According to r2SCAN with spin–orbit coupling, K$_{2}$NiAs$_{2}$ [Cmcm] (remark: The undoped crystal's own electrons and holes change the coefficient by 10 μV/K or more up to 10¹⁸ per cm³ at 300 K, up to 10²⁰ at 600 K and up to 10²⁰ at 900 K, and the second set's often at heavier doping and lower temperature too. Those values, of which some even have their sign reversed, hang on the gap, and on giving electrons and holes the same relaxation time. r2SCAN usually makes a gap too narrow. HSE06 gives these bands a gap of 1.41 eV) has an intrinsic carrier concentration at 300 K of 1.6e+17 cm⁻³, an intrinsic carrier concentration at 600 K of 1.2e+19 cm⁻³ and an intrinsic carrier concentration at 900 K of 6.4e+19 cm⁻³.
According to DFT-r2SCAN, SrZr(PO$_{4}$)$_{2}$ [P$\bar{1}$] has an rms vibrational amplitude of strontium along a single axis at T = 0 K of 0.044 angstrom, an rms vibrational amplitude of zirconium along a single axis at T = 0 K of 0.033 angstrom, an rms vibrational amplitude of phosphorus along a single axis at T = 0 K of 0.040 angstrom and an rms vibrational amplitude of oxygen along a single axis at T = 0 K of 0.059 angstrom.
At the r2SCAN with spin–orbit coupling level, Cu$_{2}$MoO$_{4}$ [Fddd] shows an intrinsic carrier concentration at 900 K of 3.2e+16 cm⁻³.
At the r2SCAN+rVV10 level, Cu$_{3}$TaTe$_{3}$Se [R3m] shows a shortest Ta–Se distance of 2.44 angstrom, a shortest Cu–Se distance of 2.45 angstrom and a shortest Cu–Te distance of 2.58 angstrom.